{"compound": "AgAlTe2", "space_group": "I-42d", "system": "-1.5% biaxial strain in the (100) plane", "method": "DFT-HSE06", "calculated electronic band gap [eV]": 2.1, "measured": "unstrained AgAlTe2 (I-42d): band gap = 2.27 eV"}